First-principles data

r2SCAN gives Zr4CuAl intermetallic [P4/mcc] a zirconium 4d occupation number per atom of 3.1, a barycentre of the filled part of the Zr 4d band referenced to the Fermi energy of -1.21 eV, a copper 3d occupation number per atom of 9.6, a barycentre of the filled part of the Cu 3d band referenced to the Fermi energy of -3.50 eV, an aluminum 3p occupation number per atom of 2.4 and a barycentre of the filled part of the Al 3p band referenced to the Fermi energy of -2.16 eV. r2SCAN gives SrCu2GaAl intermetallic [P4/nmm] an aluminum 3p occupation number per atom of 2.7 and a barycentre of the filled part of the Al 3p band referenced to the Fermi energy of -2.26 eV. r²SCAN+rVV10 gives the cesium niobium iodide Cs3Nb2I9 [P63/mmc] a cesium 5p occupation number per atom of 6.0, an occupied Cs 5p band center relative to the valence band maximum of -8.51 eV, a niobium 4d occupation number per atom of 4.0, an occupied Nb 4d band center relative to the valence band maximum of -2.51 eV, an iodine 5p occupation number per atom of 5.4 and an occupied I 5p band center relative to the valence band maximum of -2.62 eV. r²SCAN+rVV10 predicts that LaPtSb [P63mc] has a lanthanum 5d occupation number per atom of 2.0, a barycentre of the filled part of the La 5d band referenced to the Fermi energy of -3.06 eV, a lanthanum 4f occupation number per atom of 0.2, a barycentre of the filled part of the La 4f band referenced to the Fermi energy of -2.16 eV, a platinum 5d occupation number per atom of 9.1 and a barycentre of the filled part of the Pt 5d band referenced to the Fermi energy of -3.56 eV.